Simulation summary

Formula  System  Theory  Remark  Result
non-crystalline InGaZnO4 formed by cooling at 3 kelvin per picosecond  O atom (bonded to 3 In and 1 Zn; 3.70 Å from the defect) at an O vacancy holding one H (charge -1; as H on metal; the missing O was bonded to 2 Ga and 1 Zn; nearest metals Ga at 1.6 Å, Zn at 1.7 Å, Ga at 2.1 Å, Ga at 3.1 Å and Zn at 3.5 Å)  DFT-r2SCAN  not checked against measurements; a learned potential made the glass; it may ionize in a larger cell; metals trap two of the electrons, and in HSE06 such forms are almost never as stable as charge +1; without the cell's charged background, about 0.2 eV higher per unit of positive charge; with the core hole its sign may differ  O 1s BE shift (initial state only) vs. mean O BE of the defect-free film -0.05 eV; O 1s binding energy shift in the initial-state approximation, relative to the same atom without the defect -0.21 eV
gas-phase dissociative ionization e⁻ + MoCp2(OH)2 → MoCp(OH)2 + Cp⁺ + 2 e⁻  -  PBE0-D3(BJ)//ωB97X-D3(BJ)  not checked against measurements; a ground state's spin is unsure  Eth (thermochemical, 0 K) 10.65 eV
the reaction 2 NH2* → NH3* + NH* on Mo/N-terminated β-Mo2N(001)  -  harmonic transition-state theory on RPBE//rev-vdW-DF2  the program warned about an electronic state; the barrier may be too low, as DFT didn't follow the whole path  lg(k_rev/s⁻¹) at 300 °C, site-normalised, unit coverages 6.7
amorphous phase of In-Ga-Zn-O with 10:1:1 cation stoichiometry  Zn atom (bonded to 4 O; 3.39 Å from the defect) at an O vacancy (charge 0; the missing O was bonded to 4 In; nearest metals In at 2.0 Å, In at 2.0 Å, In at 2.5 Å, In at 3.0 Å and Zn at 3.4 Å)  DFT-r2SCAN  such values missed their lab check; a learned potential made the glass; it may ionize in a larger cell; the sign means little, as η is near 1  ⁶⁷Zn quadrupolar coupling constant C_Q 14.2 MHz; quadrupolar asymmetry parameter ηQ 0.96